Computed values

LiGaSe2 [I-42d] by PET-MAD-S 1.6+D3(BJ) (machine-learned potential) -> formation enthalpy -1.1 eV atom⁻¹
TaWMo$_{4}$CoIr [Pmm2] by MACE-MPA-0 (machine-learned potential) (remark: without LO-TO splitting) -> ω$_{max}$(Γ) 198 cm⁻¹
RbCl$_{3}$ [R$\bar{3}$m] by RPA@r2SCAN (remark: doubtful: it includes the strain energy of another functional's geometry) -> formation enthalpy -1.1 eV atom⁻¹
MgMn$_{5}$Te$_{6}$ [P3m1] by SevenNet-0 (machine-learned potential) (remark: without LO-TO splitting) -> ω$_{max}$(Γ) 245 cm⁻¹